Simulation summary

Compound	Symmetry	Method	Remark	Net magnetic moment [μB per atom]
NaBa2Sb	Fm-3m	r²SCAN+rVV10	-	0.00
VCl2·H2O	Cmcm	r²SCAN+rVV10	-	0.00
Li6B5C7	P-62m	PBE	-	0.00
ScZr3Co4	Im-3m	r2SCAN	-	0.40
silver cobalticyanide	C2/m	PBEsol	-	0.00
magnesium fluosilicate	Fm-3m	r²SCAN0	-	0.00
RbMgMnSb2	I-4m2	r2SCAN	-	0.80
CaEu3MgTe5	R3m	r2SCAN	the magnetic order is undecided	2.10
MgTiBr4	R-3m	r²SCAN+rVV10	-	0.00
NiFe2S6	Pnnm	PBE	-	0.00
Zr3Ir3Bi2Sb	Imm2	r²SCAN+D4	-	0.00
LiBe(SO4)F	C2221	HSE06	-	0.00
gadolinium monotelluride	Fm-3m	r2SCAN	-	0.00
LiMnCl3	R-3	r²SCAN+U	-	0.00
BaZn2P2	I4/mmm	HSE06	-	0.00
LiCuSi	Immm	r2SCAN	-	0.00
ScIr3B2	P6/mmm	PBE	-	0.00
Na2LiPS4	P-42m	HSE06	-	0.00
Dy2Ir5B2	R-3m	PBE	4f moments left out	0.00
CuF4	Fdd2	r2SCAN	-	0.00
V3NF3	P-4m2	r²SCAN+U	-	0.00
CaGd2Se4	Fd-3m	r2SCAN	-	0.00
calcium scandium oxide	Cmcm	PBE	-	0.00
AcPt2Sn2	P21/m	r2SCAN	-	0.00